DFT results

At the r²SCAN+rVV10//rev-vdW-DF2 level, the reaction Ir(hfac)(CO)2* → Ir(hfac)(CO)* + CO* on Ir(211) precovered with 7.7 CO per nm² (1.82 nm² cell, hfac: hexafluoroacetylacetonate) (remark: the same calculation in rev-vdW-DF2 missed its lab check on clean surfaces' barriers) shows an energy of the transition state relative to the gas-phase reactant of -2.05 eV and an energy of the transition state less that on the clean surface, both relative to the gas of 2.95 eV.

According to rev-vdW-DF2, the surface reaction MoOCl₄_ads → MoOCl₃_ads + Cl_ads on Mo(321) with 5.4 × 10¹⁴ cm⁻² of preadsorbed Al (surface cell area 1.11 nm²) (remark: this method missed its lab check on clean surfaces' barriers) has an energy of the transition state relative to the gas-phase reactant of -5.18 eV and an energy of the transition state less that on the clean surface, both relative to the gas of 1.61 eV.